Calculations on tetragonal CuBSe₂(103)/tetragonal CuAlS₂(103) with r²SCAN+rVV10 yield an interface separation work (W_sep) of 1.80 J/m2, a minimum distance across the interface of 1.94 angstrom and an interfacial dipole of -0.52 eV. With r²SCAN, we obtain for titanium containing dissolved bromine a rate of change of γSF with solute content of -26.351 mJ/m² per at.%, a SFE of the pure metal of 349.498 mJ/m² and a volume change per dissolved impurity atom of 1.038 Å^3. With r²SCAN+rVV10, we obtain for B2 TiTc(100)/orthorhombic BaH₂(100) a minimum interfacial distance of 1.76 angstrom and an interfacial dipole of 1.34 eV. Calculations on tetragonal WB(001)/X₁-La₂SiO₅(010) with r²SCAN+rVV10 yield a minimum interfacial distance of 2.05 angstrom and an interfacial dipole of 1.24 eV. With r²SCAN, we obtain for the V₂C/β-Ga₂O₃(001) interface an areal energy density of the interface of -0.06 J/m2. With r²SCAN+rVV10, we obtain for the 2D heterostructure Sb₂Te₃/PtO₂ an interlayer adhesion energy of 17.42 meV/Å^2 and an interfacial distance of 3.008 angstrom. With r²SCAN+rVV10, we obtain for tetragonal MgF₂(110)/cubic CdS(110) an interface separation energy of 0.32 J/m2, a minimum interfacial distance of 2.34 angstrom and an interfacial dipole of 0.11 eV. With r²SCAN+rVV10, we obtain for orthorhombic Si₂N₂O(010)/hexagonal Ti(101̄0) (remark: this method missed its lab check) an out-of-plane static εr of the film of 6.13.